InSnBr3 in R-3, (10-10) surface, 4.5 Å film by optPBE-vdW (remark: doubtful: it includes the strain energy of another functional's geometry) => surface formation energy 0.15 J/m2
Nb2Ru6B in #225, (111) facet, 18.2-Å-thick slab by PET-OMat-S (machine-learned potential) => surface formation energy 2.31 J/m2
orthorhombic PdSn, (110) facet, 9.9-Å-thick slab by rev-vdW-DF2 (remark: doubtful: it includes the strain energy of another functional's geometry) => surface formation energy 1.28 J/m2
BiMnO3 in Pnma, (100) surface, 5.6 Å film by r²SCAN => surface formation energy 0.64 J/m2
Rb2MnHgCl6 in #225, (100) facet, 7.2-Å-thick slab by r²SCAN (remark: not the ground state; doubtful: the run may have ended in a false, metastable or unconverged electronic or spin state) => surface formation energy 0.36 J/m2
La3Zn2Ga in Cmmm, (100) surface, 7.8 Å film by mBEEF (remark: doubtful: it includes the strain energy of another functional's geometry) => surface formation energy 0.75 J/m2
Mg5YAg6 in #10, (001) facet, 21.3-Å-thick slab by PET-OMat-S (machine-learned potential) => surface formation energy 0.75 J/m2
Ta2MoPd in P4/mmm, (110) surface, 11.4 Å film by DFT-LDA (remark: doubtful: it includes the strain energy of another functional's geometry) => surface formation energy 2.51 J/m2
V5W4Cr in #123, (110) facet, 8.5-Å-thick slab by r²SCAN => surface formation energy 3.07 J/m2
Ta4Al2CN in #164, (11-20) facet, 6.0-Å-thick slab by GGA-PBEsol => surface formation energy 2.78 J/m2
ZrInSeS in #160, (11-20) facet, 7.2-Å-thick slab by DFT-LDA (remark: doubtful: it includes the strain energy of another functional's geometry) => surface formation energy 0.77 J/m2
Na2ThP2 in P-3m1, (11-20) surface, 10.9 Å film by SevenNet-0 (machine-learned potential) => surface formation energy 0.84 J/m2
ScPtAl in #62, (001) facet, 3.8-Å-thick slab by GGA-PBEsol => surface formation energy 1.64 J/m2
Hf2ZrC2N in #156, (11-20) facet, 9.8-Å-thick slab by HSE (remark: doubtful: it includes the strain energy of another functional's geometry) => surface formation energy 3.62 J/m2
Y2SbTe in R-3m, (11-20) surface, 8.6 Å film by PET-OMat-S (machine-learned potential) => surface formation energy 0.84 J/m2
Fe2Al in #139, (101) facet, 13.6-Å-thick slab by N12 (remark: doubtful: it includes the strain energy of another functional's geometry) => surface formation energy 2.56 J/m2